DFT results

formula  space group  system  theory  result
CuAl2  I4/mcm  randomly placed Pd atoms on Cu sites, 2.9 per 100 lattice sites, or 9% of the Cu sites  GGA-PBEsol  D_calc 4.60 g/cm3; volume dilatation referred to a perfect lattice of as many sites (uncertain by no less than 0.5 percentage points) 0.7 %
solid Gd(bipy)(hfac)3  -  P1̄ molecular crystal, 4 f.u. per primitive unit cell, hypothetical packing using the Tb analogue as template, disorder reduced to one ordered configuration  rev-vdW-DF2  mass per unit volume 2.075 g/cm3
solid Fe2(ptac)4(OEt)2  -  molecular solid, space group: P1̄, formula units per primitive cell: 1  rev-vdW-DF2  mass per unit volume 1.442 g/cm3
nickel monosilicide  Pnma, orthorhombic  randomly distributed substitutional Cl on Si sites, 12% of Si sites, equivalent to 6.2 per 100 total lattice sites  GGA-PBEsol  D_calc 5.95 g/cm3; volume dilatation referred to a perfect lattice of as many sites (uncertain by no less than 0.5 percentage points) 3.4 %
solid V(C10H21O)3O (C10H21O has SMILES CC(C)(C)C(C)([O-])C(C)(C)C)  -  molecular solid, space group C2/c, 4 f.u. per primitive cell, ordered approximation to the disordered crystal  rev-vdW-DF2  mass per unit volume 1.144 g/cm3; cell edge length parallel to the unique axis 8.125 angstrom
polar orthorhombic Hf₀.₅Zr₀.₅O₂ (space group Pca2_1) with 3.12% of the cations replaced by Sr and 6.25% by Ta  -  σ = 0, single SQS configuration, Zr₁₅Hf₁₄Ta₂SrO₆₄  r²SCAN+rVV10  density (ρ) 8.233 g/cm3; effective polar phonon frequency 303 cm⁻¹
solid Fe(C11H5F6N3)(hfac)2 (C11H5F6N3 has SMILES FC(F)(F)c1cc(C(F)(F)F)nc(-c2ccccn2)n1)  -  molecular solid, P21/c, 4 f.u. per primitive cell  rev-vdW-DF2  mass per unit volume 1.971 g/cm3; cell edge length parallel to the unique axis 16.174 angstrom